Simulation summary

Compound	Symmetry	Case	Theory	Transition level above valence band (+1/0) [eV]	Transition level below conduction band (+1/0) [eV]	Transition level above valence band (0/-1) [eV]	Transition level below conduction band (0/-1) [eV]
La2Pd2O5	P42/m	Cl on the O site (Cl_O), Wyckoff position 8k (0.2, 0.59, 0.24)	HSE	1.98	0.89	2.33	0.54